DFT results

With r2SCAN meta-GGA, we obtain for a Ga atom (bonded to 4 O; 3.74 Å from the defect) at an O vacancy holding one H (charge -1; as H on metal; the missing O was bonded to 3 Ga and 1 Zn; nearest metals Ga at 1.5 Å, Ga at 1.8 Å, Zn at 2.2 Å, Ga at 2.4 Å and Zn at 3.4 Å) in amorphous phase of In-Ga-Zn-O with 1:4:1 cation stoichiometry (remark: not checked against measurements; a learned potential made the glass; it may ionize in a larger cell; metals trap two of the electrons, and in HSE06 such forms are almost never as stable as charge +1; without the cell's charged background, about 0.2 eV higher per unit of positive charge; with the core hole its sign may differ) an initial-state Ga 1s binding-energy shift (relative to its element's mean in the defect-free film) of 0.06 eV and an initial-state Ga 1s binding-energy shift (relative to the same atom without the defect) of -0.19 eV.
Calculations on a Ga atom (bonded to 4 O; 3.57 Å from the defect) at an O vacancy (charge +2; the missing O was bonded to 2 Ga and 1 Zn; nearest metals Zn at 2.6 Å, Zn at 3.0 Å, Ga at 3.1 Å, Ga at 3.2 Å and Ga at 3.6 Å) in gallium zinc oxide (amorphous, 2 Ga per 1 Zn) with r2SCAN meta-GGA (remark: not checked against measurements; a learned potential made the glass; without the cell's charged background, about 0.2 eV higher per unit of positive charge; with the core hole its sign may differ) yield an initial-state Ga 1s binding-energy shift (relative to its element's mean in the defect-free film) of 0.59 eV and an initial-state Ga 1s binding-energy shift (relative to the same atom without the defect) of 0.30 eV.
With r2SCAN meta-GGA, we obtain for a Ga atom (bonded to 4 O; 3.23 Å from the defect) at an O vacancy holding one H (charge -1; as H on metal; the missing O was bonded to 1 In and 2 Ga; nearest metals Ga at 1.4 Å, Ga at 1.6 Å, In at 2.4 Å, Ga at 2.9 Å and Ga at 3.4 Å) in amorphous In-Ga oxide (In:Ga = 1:5) (remark: not checked against measurements; a learned potential made the glass; metals trap two of the electrons, and in HSE06 such forms are almost never as stable as charge +1; without the cell's charged background, about 0.2 eV higher per unit of positive charge; with the core hole its sign may differ) an initial-state Ga 1s binding-energy shift (relative to its element's mean in the defect-free film) of -0.76 eV and an initial-state Ga 1s binding-energy shift (relative to the same atom without the defect) of -0.07 eV.
With r2SCAN meta-GGA, we obtain for a Ga atom (bonded to 4 O; to 5 O without the defect; 3.93 Å from the defect) at an O vacancy holding one H (charge -1; as H on metal; the missing O was bonded to 3 Ga; nearest metals Ga at 2.0 Å, Ga at 2.0 Å, Ga at 2.6 Å, In at 3.2 Å and Ga at 3.3 Å) in amorphous In-Ga oxide (In:Ga = 1:2) (remark: not checked against measurements; a learned potential made the glass; metals trap two of the electrons, and in HSE06 such forms are almost never as stable as charge +1; without the cell's charged background, about 0.2 eV higher per unit of positive charge; with the core hole its sign may differ) an initial-state Ga 1s binding-energy shift (relative to its element's mean in the defect-free film) of -0.23 eV and an initial-state Ga 1s binding-energy shift (relative to the same atom without the defect) of 0.00 eV.
With r2SCAN meta-GGA, we obtain for a Ga atom (bonded to 5 O; 3.53 Å from the defect) at an O vacancy with one H 3.0 Å away (charge -1; as H on metal; the missing O was bonded to 3 Ga; the metals nearest to the vacant site are Ga at 1.0 Å, Ga at 1.8 Å, Ga at 2.5 Å, Ga at 3.0 Å and Ga at 3.2 Å) in amorphous Ga₂O₃ (remark: not checked against measurements; a learned potential made the glass; metals trap two of the electrons; includes a lasting rearrangement of the glass; without the cell's charged background, about 0.2 eV higher per unit of positive charge; with the core hole its sign may differ) an initial-state Ga 1s binding-energy shift (relative to its element's mean in the defect-free film) of 0.16 eV and an initial-state Ga 1s binding-energy shift (relative to the same atom without the defect) of -0.04 eV.
Calculations on a Ga atom (bonded to 4 O; 2.81 Å from the defect) at an O vacancy (charge 0; the missing O was bonded to 2 Ga and 1 Zn; nearest metals Ga at 1.6 Å, Zn at 1.7 Å, Ga at 2.8 Å, Zn at 3.0 Å and Ga at 3.2 Å) in gallium zinc oxide (amorphous, 1 Ga per 1 Zn) with r2SCAN meta-GGA (remark: not checked against measurements; a learned potential made the glass; with the core hole its sign may differ) yield an initial-state Ga 1s binding-energy shift (relative to its element's mean in the defect-free film) of 0.34 eV and an initial-state Ga 1s binding-energy shift (relative to the same atom without the defect) of 0.19 eV.
Calculations on a Ga atom (bonded to 4 O; 2.33 Å from the defect) at an O vacancy holding one H (charge +1; as H on metal; the missing O was bonded to 2 Ga and 1 Zn; nearest metals Ga at 1.7 Å, Zn at 2.0 Å, Ga at 2.5 Å, Ga at 2.8 Å and Ga at 3.2 Å) in gallium zinc oxide (amorphous, 5 Ga per 1 Zn) with r2SCAN meta-GGA (remark: not checked against measurements; a learned potential made the glass; without the cell's charged background, about 0.2 eV higher per unit of positive charge; with the core hole its sign may differ) yield an initial-state Ga 1s binding-energy shift (relative to its element's mean in the defect-free film) of 0.48 eV and an initial-state Ga 1s binding-energy shift (relative to the same atom without the defect) of 0.67 eV.
With r2SCAN meta-GGA, we obtain for a Ga atom (bonded to 4 O; 3.17 Å from the defect) at interstitial H (charge -1; as H on metal; nearest metals Zn at 1.6 Å, Ga at 1.8 Å, Ga at 2.6 Å, Ga at 3.2 Å and In at 3.2 Å) in amorphous phase of In-Ga-Zn-O with 1:2:1 cation stoichiometry (remark: not checked against measurements; a learned potential made the glass; usually not the lowest form at this charge; includes a lasting rearrangement of the glass; without the cell's charged background, about 0.2 eV higher per unit of positive charge; with the core hole its sign may differ) an initial-state Ga 1s binding-energy shift (relative to its element's mean in the defect-free film) of -0.05 eV and an initial-state Ga 1s binding-energy shift (relative to the same atom without the defect) of 0.04 eV.
With r2SCAN meta-GGA, we obtain for a Ga atom (bonded to 4 O; 2.45 Å from the defect) at interstitial H (charge +1; as a hydroxyl; nearest metals Ga at 2.2 Å, Ga at 2.4 Å, Zn at 2.5 Å, Zn at 2.7 Å and Zn at 2.9 Å) in amorphous Ga-Zn oxide (Ga:Zn = 1:2) (remark: not checked against measurements; a learned potential made the glass; without the cell's charged background, about 0.2 eV higher per unit of positive charge; with the core hole its sign may differ) an initial-state Ga 1s binding-energy shift (relative to its element's mean in the defect-free film) of 0.12 eV and an initial-state Ga 1s binding-energy shift (relative to the same atom without the defect) of 0.21 eV.
Calculations on a Ga atom (bonded to 4 O; 2.67 Å from the defect) at an O vacancy (charge +2; the missing O was bonded to 1 In and 2 Ga; nearest metals In at 1.9 Å, Ga at 2.2 Å, Ga at 2.7 Å, Ga at 3.4 Å and Ga at 3.5 Å) in amorphous phase of In-Ga-Zn-O with 3:2:1 cation stoichiometry with r2SCAN meta-GGA (remark: not checked against measurements; a learned potential made the glass; includes a lasting rearrangement of the glass; without the cell's charged background, about 0.2 eV higher per unit of positive charge; with the core hole its sign may differ) yield an initial-state Ga 1s binding-energy shift (relative to its element's mean in the defect-free film) of -0.40 eV and an initial-state Ga 1s binding-energy shift (relative to the same atom without the defect) of -0.27 eV.